Calculated properties

In4Se3S in P3m1 by PET-OMAD-S+D3(BJ) (machine-learned potential) -> wavenumber of the lowest-lying optical phonon at the Brillouin zone centre (negative if imaginary) 22.14 cm^-1
In3Al3AsSb5 in Pmm2 by MACE-MPA-0+D3(BJ) (machine-learned potential) -> wavenumber of the lowest-lying optical phonon at the Brillouin zone centre (negative if imaginary) 34.94 cm^-1